Computed values

When PdCo2Pt5Ni2 in P2/m is calculated with HSE06 hybrid DFT, the total magnetic moment per atom is 0.93 μB per atom.

When CrAg$_{3}$ in #139 is calculated with DFT (PBEsol), the total magnetic moment per atom is 0.00 μB per atom.